B2GP-PLYP-D3(BJ)//ωB97X-D3(BJ) run on loss of F⁻ from ZrF2(OH) on gas-phase electron attachment to leave neutral ZrF(OH) (remark: not checked against measurements; a ground state's spin is unsure) finished: thermodynamic threshold energy at 0 K = 3.60 eV
rev-vdW-DF2 run on α-quartz SiO2(0001) with 9.7 F per nm², band of the Si-F stretch of F bonded to Si (the higher in wavenumber of 2 such; one mode per cell), 1.4 nm² cell finished: ⟨d⟩ of the stretching bonds = 1.579 Å
r²SCAN+rVV10 run on H-passivated Si(001)-(2×1) with one Ge atom immediately below the reaction site, reaction BH3(g) + H* → BH2* + H2(g) (exchange with a surface group; the two bonds swap partners) at a surface Si atom, 2.36 nm² supercell (remark: other bonds change too) finished: interatomic distance of the newly created B-Si bond in the reaction product = 1.92 Å
scalar-relativistic PBE0 run on neon–manganese neutral-atom pair in isolation, spin-polarized (unrestricted), lowest state found (remark: unlike r2SCAN's) finished: N↑ − N↓ at 0.3 Å separation = 1, N↑ − N↓ at 1.3 Å separation = 5
r²SCAN+rVV10 run on Ge(110), with one H on each top Ge atom, etch step (*Ge)(*GeH)2GeH + H2O(g) → (*GeH)2GeH(OH) + *GeH (H2O breaking the Ge-Ge back bond), 1.36 nm² cell (remark: not checked against measurements) finished: reactant adsorption energy (negative if bound) = -0.15 eV, E(product) − E(separated reactants) = 0.59 eV
HSE06 run on P21/c monoclinic phase of HfO2 with N dopants at 6.25% of anion sites and charge-neutralizing O vacancies at 3.12% of sites, Hf32O58N4 supercell, zero stress (remark: not checked against measurements) finished: calculated VBM–CBM gap (counting any defect levels) = 4.6 eV
r²SCAN+rVV10 run on Mo single atom + V_S(top) in free-standing 1T-PtS2 monolayer (remark: not checked against measurements; assumes that the spin changes freely; leaving the opening costs more; a lower state that displaces an atom of the sheet isn't counted) finished: penetration barrier through the sheet from the most stable site = 2.07 eV
ωB97M-V//ωB97X-D3(BJ) run on dissociation of gaseous SnH(OH)2⁺ into Sn(OH)2 and H⁺ (remark: not checked against measurements) finished: E_diss at 0 K = 6.72 eV
r²SCAN+rVV10 run on Y in place of Hf paired with a vacancy of O at the head-to-tail 90° domain wall on (011) in polar orthorhombic (Pca21) HfO2, a twin that exchanges b and c, by the operation (a,c,b), charge +1, defect at (0.5, 0, 0.5) and (0.25, -0.25, 0.75) of the non-polar parent's cell, 3-fold O site, one defect per 74 Å² of wall (remark: not checked against measurements; the periodic cell distorts the wall's potential step; uncorrected for its images' field, which can attract the wall) finished: magnitude of the defect energy difference between the two domains = 0.099 eV
r²SCAN ΔSCF run on amorphous indium gallium zinc oxide with an atomic ratio of In:Ga:Zn = 3:1:1, Ga atom (neighbours O at 1.81, 1.85, 1.87 and 1.95 Å; nearest metal In at 2.96 Å), non-defective cell, melt-quench realization 4 (remark: not checked against measurements; a learned potential made the glass) finished: ΔBE(Ga 2p) relative to the Ga mean in the defect-free film = 0.49 eV
PW6B95-D3(BJ)//ωB97X-D3(BJ) run on reactant complex of the gas-phase reaction Hf(CH3)2Cp2 + Si(OH)2(OSiH3)2 → Hf(OSi(OH)(OSiH3)2)(CH3)2Cp + CpH, singlet; second reactant: a molecular model of a geminal silanol; surface modeled: silica (remark: not checked against measurements) finished: H_rel (298 K, separated reactants as zero) = -30.4 kJ/mol
DD-PBE0 on HSE06 geometries run on zinc(II) oxide (ZnO), Ni on the Zn site, charge +1, spin 3/2, about C3v symmetry, nucleus: O with 1 Ni at 1.87 Å and 3 Zn at 2.03 Å, 1.87 Å from the atom with the most spin, mean of 4 alike finished: ¹⁷O isotropic hyperfine coupling constant = -18.5 MHz, anisotropic part b of the ¹⁷O hyperfine interaction (A∥ = a_iso + 2b) = -7.25 MHz, CQ(¹⁷O) = -2.44 MHz, Voronoi spin population of the atom = 0.201 electrons